Calculated properties

rhombohedral GeTe, C_Te defect | r2SCAN+rVV10 | shortest C–Ge separation, defect charge -2: 2.07 Å | off-center displacement of C (charge state -2): 0.59 Å